| formula | space group | system | theory | remark | HSE06 density-of-states hole mass mdh [m0] |
|---|---|---|---|---|---|
| In5As3Se3 | Cm | carriers: holes | HSE06 with spin-orbit coupling where it matters, at 300 K | - | 0.63 |
| CuMgInTe3 | Cm | - | HSE06 with spin-orbit coupling where it matters, at 300 K | - | 0.51 |
| Cu2CdGeSe2S2 | C2 | - | HSE06 with spin-orbit coupling where it matters, at 300 K | - | 0.79 |
| TmAgS2 | I4_1md | - | HSE06 with spin-orbit coupling where it matters, at 300 K | without spin-orbit coupling | 1.88 |
| B3 BeTe | - | - | HSE06 with spin-orbit coupling where it matters, at 300 K | - | 0.63 |
| wurtzite GaP | - | - | HSE06 with spin-orbit coupling where it matters, at 300 K | - | 0.58 |
| Ga4SnSb2Te | I-42m | - | HSE06 with spin-orbit coupling where it matters, at 300 K | - | 0.48 |
| CdBeS2 | Pna2_1 | - | HSE06 with spin-orbit coupling where it matters, at 300 K | - | 1.08 |
| CdAsP | Pna2_1 | - | HSE06 with spin-orbit coupling where it matters, at 300 K | - | 2.82 |